Simulation summary

rutile tin dioxide (+2.25% shear deformation between [110] and [001]) was studied in HSE06, where its E(ε) − E(0) equals 1.917 meV/atom and its shear stress σ$_{s}$ equals 2.269 GPa.
InSc$_{4}$N$_{5}$ (space group No. 87) ((001)-plane biaxial strain: +1.5%) was studied in PET-OMat-S (machine-learned potential), where its E(ε) − E(0) equals 5.721 meV/atom and its mean in-plane stress σ$_{∥}$ (positive = tensile) equals 4.990 GPa.
Within EAM (force field), Fe$_{2}$Pd$_{5}$ (space group No. 15) (under uniaxial strain of -0.8% in the [010] direction) is found to have an E(ε) − E(0) of 0.442 meV/atom and a stress along the uniaxial loading direction (positive for tension) of -1.284 GPa.
Ga$_{2}$Al$_{4}$N$_{3}$P$_{3}$ (space group No. 8) ((100)-plane biaxial strain: -2%) was studied in r2SCAN, where its E(ε) − E(0) equals 10.03 meV/atom and its mean in-plane stress σ$_{∥}$ (positive = tensile) equals -5.361 GPa.
Mn$_{2}$MoN (space group No. 160) ((11$\bar{2}$0)-plane biaxial strain: -1%) was studied in r2SCAN (remark: doubtful), where its E(ε) − E(0) equals 2.142 meV/atom and its mean in-plane stress σ$_{∥}$ (positive = tensile) equals -2.776 GPa.
AcCd2BiO6 (space group R3) (-2.4% biaxial strain in the (0001) plane) was studied in PBEsol, where its E(ε) − E(0) equals 11.68 meV/atom and its mean in-plane stress σ$_{∥}$ (positive = tensile) equals -5.016 GPa.
Within PET-OMat-S (machine-learned potential), CrAu3 (space group Pm-3m) (+2% biaxial strain in the (001) plane, other dimensions held) is found to have an E(ε) − E(0) of 10.48 meV/atom and a mean in-plane stress σ$_{∥}$ (positive = tensile) of 4.533 GPa.
Cr$_{8}$Al (space group No. 139) (under uniaxial strain of +1% in the [001] direction) was studied in PET-OMat-S (machine-learned potential), where its E(ε) − E(0) equals 1.109 meV/atom and its stress along the uniaxial loading direction (positive for tension) equals 2.974 GPa.
Sc$_{2}$AgZn (space group No. 51) (+1.5% biaxial strain in (001), no Poisson relaxation) was studied in MACE-MPA-0 (machine-learned potential), where its E(ε) − E(0) equals 4.375 meV/atom and its mean in-plane stress σ$_{∥}$ (positive = tensile) equals 2.304 GPa.
Within PET-OMAD-S (machine-learned potential), Hg$_{4}$ZnSeTe$_{4}$ (space group No. 119) ((001)-plane biaxial strain: +2%) is found to have an E(ε) − E(0) of 2.935 meV/atom and a mean in-plane stress σ$_{∥}$ (positive = tensile) of 0.713 GPa.
Y$_{4}$Hf$_{3}$ (space group No. 139) ((001)-plane biaxial strain: +1%) was studied in HSE06, where its E(ε) − E(0) equals 2.050 meV/atom and its mean in-plane stress σ$_{∥}$ (positive = tensile) equals 0.881 GPa.
Within CHGNet 0.3.0 (machine-learned potential), Cu$_{3}$AsS$_{2}$Se$_{2}$ (space group No. 42) ((100)-plane biaxial strain: +0.8%) is found to have an E(ε) − E(0) of 0.498 meV/atom and a mean in-plane stress σ$_{∥}$ (positive = tensile) of 0.368 GPa.
Mg3ZnV2O8 (space group R-3m) (-1.2% uniaxial strain along [0001]) was studied in MACE-MPA-0 (machine-learned potential), where its E(ε) − E(0) equals 0.953 meV/atom and its stress along the uniaxial loading direction (positive for tension) equals -2.308 GPa.
Sn$_{3}$Ge$_{2}$Si (space group No. 156) (+1.5% biaxial strain in (0001), no Poisson relaxation) was studied in MACE-MPA-0 (machine-learned potential), where its E(ε) − E(0) equals 4.120 meV/atom and its mean in-plane stress σ$_{∥}$ (positive = tensile) equals 1.472 GPa.
β-bismuth oxide (under uniaxial strain of -0.5% in the [110] direction) was studied in MACE-MPA-0+D3(BJ) (machine-learned potential), where its E(ε) − E(0) equals 0.084 meV/atom and its stress along the uniaxial loading direction (positive for tension) equals -0.315 GPa.
Within optB88-vdW, CdZnTe2 (space group R3m) (-2% biaxial strain in the (0001) plane) is found to have an E(ε) − E(0) of 5.895 meV/atom and a mean in-plane stress σ$_{∥}$ (positive = tensile) of -1.489 GPa.
MgCd$_{3}$O$_{4}$ (space group No. 47) ((001)-plane biaxial strain: +3%) was studied in PBEsol (remark: doubtful: two programs disagree under PBEsol), where its E(ε) − E(0) equals 14.39 meV/atom.
nine-layer rhombohedral barium ruthenate ((0001)-plane biaxial strain: -2%) was studied in SevenNet-0 (machine-learned potential), where its E(ε) − E(0) equals 6.511 meV/atom and its mean in-plane stress σ$_{∥}$ (positive = tensile) equals -3.778 GPa.
ZrMo$_{3}$S$_{8}$ (space group No. 44) ((010)-plane biaxial strain: +2%) was studied in GFN1-xTB (tight binding) (remark: doubtful: it relaxed to a cell whose proportions differ from the given one's by over 8%), where its E(ε) − E(0) equals 7.941 meV/atom and its mean in-plane stress σ$_{∥}$ (positive = tensile) equals 3.287 GPa.
CaCuAsF (space group No. 129) (+1% [100] uniaxial strain, lateral dimensions fixed) was studied in PET-OMat-S (machine-learned potential), where its E(ε) − E(0) equals 0.517 meV/atom and its stress along the uniaxial loading direction (positive for tension) equals 0.981 GPa.
Within rVV10, C6Cl6 (space group P21/c) (+1% biaxial strain in the (100) plane, other dimensions held) is found to have an E(ε) − E(0) of 0.316 meV/atom and a mean in-plane stress σ$_{∥}$ (positive = tensile) of 0.291 GPa.
Within r²SCAN+D3(BJ), Ti$_{2}$SnPtS$_{8}$ (space group No. 10) ((001)-plane biaxial strain: -0.5%) is found to have an E(ε) − E(0) of 0.574 meV/atom and a mean in-plane stress σ$_{∥}$ (positive = tensile) of -0.829 GPa.
Within rev-vdW-DF2, TiPt$_{2}$S$_{2}$Se$_{4}$ (space group No. 8) (+4.5% shear deformation between [100] and [010]) is found to have an E(ε) − E(0) of 5.715 meV/atom and a shear stress σ$_{s}$ of 1.966 GPa.
HfZrIr$_{6}$B (space group No. 216) ((001)-plane biaxial strain: +1.5%) was studied in SevenNet-0 (machine-learned potential), where its E(ε) − E(0) equals 6.529 meV/atom and its mean in-plane stress σ$_{∥}$ (positive = tensile) equals 4.600 GPa.